DFT results

We ran MS-PBEl on Pb2Sn3HgTe6 (space group P-1) and found that its electronic density of states near the Fermi level (within about 0.4 eV) is 0.326 states/eV per atom. When a neutral Rh vacancy (site 3 of 3) in Sr2Rh4PdSb3 (space group P-4m2) (30-atom cell) is calculated with r2SCAN, the electronic density of states near the Fermi level (within about 0.4 eV) is 0.626 states/eV per atom. We ran HISS on Cd_Cr (8-fold site) in trigonal Cr4VTe8 (space group P-3m1) (1 in 8) and found that its electronic density of states near the Fermi level (within about 0.4 eV) is 0.244 states/eV per atom, its spin polarization near the Fermi level is 32.10 %, its total spin magnetic moment of the cell is 23.12 Bohr magnetons and its largest local spin magnetic moment μ_spin is 3.579 Bohr magnetons. When Mn_Pd in tetragonal TaPd (space group P4/nmm) (1 in 16) is calculated with PBEsol, the electronic density of states near the Fermi level (within about 0.4 eV) is 0.591 states/eV per atom. When monoclinic Ni3Pd2Ag3 (space group C2) is calculated with TASK, the electronic density of states near the Fermi level (within about 0.4 eV) is 0.989 states/eV per atom, the spin polarization near the Fermi level is -72.27 % and the largest local spin magnetic moment μ_spin is 0.729 Bohr magnetons. We ran PBEsol on a neutral N vacancy (site 1 of 2) in CaLaN4 (space group C2) (24-atom cell) and found that its electronic density of states near the Fermi level (within about 0.4 eV) is 0.427 states/eV per atom. We ran PBEsol on Cl_Se (site 2 of 2) in orthorhombic La4SbSe3 (space group Pmmm) (1 in 12) and found that its electronic density of states near the Fermi level (within about 0.4 eV) is 0.590 states/eV per atom. We ran r2SCAN on Sn substituting for In in Mg2RuIn (space group P63/mmc) (1 in 8) and found that its electronic density of states near the Fermi level (within about 0.4 eV) is 0.524 states/eV per atom. When neutral Mg_Sc (next to 12 Fe, 1 Mg and 3 Sc) in rhombohedral MgSc3Fe8 (space group R3m) (36-atom cell) is calculated with N12, the electronic density of states near the Fermi level (within about 0.4 eV) is 1.095 states/eV per atom, the spin polarization near the Fermi level is -15.06 %, the total spin magnetic moment of the cell is 36.81 Bohr magnetons and the largest local spin magnetic moment μ_spin is 1.811 Bohr magnetons. We ran HSE06 on Ta_V in AlB2-type vanadium diboride (1 in 8) and found that its electronic density of states near the Fermi level (within about 0.4 eV) is 0.287 states/eV per atom. When tetragonal BeCdPb2As4 (space group I-42m) is calculated with r2SCAN, the electronic density of states near the Fermi level (within about 0.4 eV) is 0.145 states/eV per atom. When neutral Ta_Hf (site 2 of 2) in a sheet of Hf3TaSe8 (36-atom cell) is calculated with r2SCAN+D3(BJ), the electronic density of states near the Fermi level (within about 0.4 eV) is 0.267 states/eV per atom.